1. gaseous RhCl2(OH), name: dichloro(hydroxo)rhodium: B2GP-PLYP-D3(BJ)//ωB97X-D3(BJ) (remark: not checked against measurements) anion vertical electron detachment energy (VEDE) 3.78 eV